Task: estimate the HISS result for interstitial N in monoclinic HfO2 [P21/c] (net spin 0 μB at charge -1 and 1 μB at charge -2) (remark: one charge is never the lowest (negative U)).
Answer: ΔQ (-1/-2) 6.32 amu^½ Å and maximum displacement of any atom between the q = -1 and q = -2 geometries 0.77 angstrom